Calculated properties

formula & symmetry & method & result \\
\hline
hexagonal Rb$_{2}$GeF$_{6}$ & P6$_{3}$mc & r²SCAN & mean net atomic charge of Rb from Bader analysis 0.93 e; mean net atomic charge of Ge from Bader analysis 2.78 e; mean net atomic charge of F from Bader analysis -0.77 e \\
MgRhPuO$_{6}$ & P-31c & r2SCAN+U & mean net atomic charge of Mg from Bader analysis 1.78 e; mean net atomic charge of Rh from Bader analysis 1.48 e; mean net atomic charge of Pu from Bader analysis 2.68 e; mean net atomic charge of O from Bader analysis -0.99 e \\
Au12In5Ga2 & C2/m & r²SCAN & mean net atomic charge of Au from Bader analysis -0.46 e; mean net atomic charge of In from Bader analysis 0.82 e; mean net atomic charge of Ga from Bader analysis 0.75 e \\
SrTl$_{3}$ & Pm-3m & r²SCAN & mean net atomic charge of Sr from Bader analysis 1.33 e; mean net atomic charge of Tl from Bader analysis -0.44 e \\
Y$_{2}$Fe$_{2}$B$_{2}$C & C2/m & r²SCAN & mean net atomic charge of Y from Bader analysis 1.75 e; mean net atomic charge of Fe from Bader analysis 0.01 e; mean net atomic charge of B from Bader analysis -0.99 e; mean net atomic charge of C from Bader analysis -1.52 e \\
PbSi$_{7}$P$_{10}$ & P1 & r²SCAN & mean net atomic charge of Pb from Bader analysis 0.81 e; mean net atomic charge of Si from Bader analysis 2.04 e; mean net atomic charge of P from Bader analysis -1.51 e \\
C22H30MnN12O8 & P-1 & r2SCAN+rVV10 & mean net atomic charge of Mn from Bader analysis 1.57 e; mean net atomic charge of C from Bader analysis 0.59 e; mean net atomic charge of O from Bader analysis -1.26 e; mean net atomic charge of N from Bader analysis -0.93 e; mean net atomic charge of H from Bader analysis 0.23 e \\
SrIr$_{6}$Si$_{4}$ & P-6m2 & r²SCAN & mean net atomic charge of Sr from Bader analysis 1.36 e; mean net atomic charge of Ir from Bader analysis -0.97 e; mean net atomic charge of Si from Bader analysis 1.11 e \\
C$_{14}$H$_{16}$F$_{3}$NO$_{2}$ & P-1 & r2SCAN+rVV10 & mean net atomic charge of C from Bader analysis 0.28 e; mean net atomic charge of H from Bader analysis 0.11 e; mean net atomic charge of O from Bader analysis -1.26 e; mean net atomic charge of N from Bader analysis -1.14 e; mean net atomic charge of F from Bader analysis -0.68 e \\
NH4RbSO4 & Pnma, no. 62 & r²SCAN & mean net atomic charge of Rb from Bader analysis 0.90 e; mean net atomic charge of N from Bader analysis -1.18 e; mean net atomic charge of H from Bader analysis 0.51 e; mean net atomic charge of S from Bader analysis 4.04 e; mean net atomic charge of O from Bader analysis -1.45 e \\
Tl$_{2}$In$_{2}$SnI$_{6}$ & C2/m & r2SCAN+rVV10 & mean net atomic charge of Tl from Bader analysis 0.58 e; mean net atomic charge of In from Bader analysis 0.63 e; mean net atomic charge of Sn from Bader analysis 0.98 e; mean net atomic charge of I from Bader analysis -0.57 e \\
Cs$_{2}$Ce(PO$_{4}$)$_{2}$ & P-3m1 & r²SCAN & mean net atomic charge of Cs from Bader analysis 0.90 e; mean net atomic charge of Ce from Bader analysis 2.56 e; mean net atomic charge of P from Bader analysis 3.86 e; mean net atomic charge of O from Bader analysis -1.51 e \\